Computed values

* EuAu3 (Cmcm, No. 63): r2SCAN density 14.02 g/cm³, energy above competing phases -28 meV/atom, cohesive energy 3.79 eV/atom, states at Fermi level 0.47 per eV per atom
* tetragonal MnFeAs: r²SCAN+rVV10 density 7.12 g/cm³, energy above competing phases 3 meV/atom, cohesive energy 4.12 eV/atom, states at Fermi level 0.04 per eV per atom
* CeSn4As5 (R-3m, No. 166): r2SCAN density 6.57 g/cm³, energy above competing phases 82 meV/atom, cohesive energy 3.47 eV/atom, states at Fermi level 0.24 per eV per atom
* LiCrF4 (Cmmm): r2SCAN density 3.54 g/cm³, energy above competing phases 12 meV/atom, cohesive energy 4.56 eV/atom